Calculated properties

bare Si0.5Ge0.5(100) in the p(2×2) buckled-dimer reconstruction, surface Ge atom (bonded to Si and 2 Ge, and to Si of the adsorbate; 0.4 Å below the adsorbate-free surface's top heavy atom) beside intact adsorbed Si2Cl6, 0.82 nm⁻² coverage | PBEsol ΔSCF on r2SCAN+rVV10 geometries (remark: its lab check passed, but had no case like this; one random arrangement of the alloy; a 3p hole stands in for the 3d one; at best metastable, as a reacted form is lower) | E_B(Ge 3d5/2) (adsorbate-free surface E_vac = 0, calibrated to one experimental line) 33.99 eV | germanium 3d5/2 core-electron binding energy shift (ΔCEBE) from the same level in the substrate 0.07 eV
Ge(100)-2×1 surface saturated with H–Ge–Ge–OH dimers, all oriented the same way within a row, surface Ge atom (bonded to 3 Ge, and to Cl of the adsorbate; 1.7 Å below the adsorbate-free surface's top heavy atom) beside reacted ZrCl4 (split into Cl3HOZr (with OH from the slab, on O) and Cl (on Ge)), 0.78 nm⁻² coverage | r2SCAN ΔSCF on r2SCAN+rVV10 geometries (remark: its lab check passed, but had no case like this; a 3p hole stands in for the 3d one; other products may be lower) | E_B(Ge 3d5/2) (adsorbate-free surface E_vac = 0, calibrated to one experimental line) 34.48 eV | germanium 3d5/2 core-electron binding energy shift (ΔCEBE) from the same level in the substrate 0.63 eV | initial-state component of the Ge 3d5/2 binding energy shift with respect to the substrate line 0.46 eV | Ge 3d5/2 XPS shift due to final-state effects, measured from the substrate's own peak 0.17 eV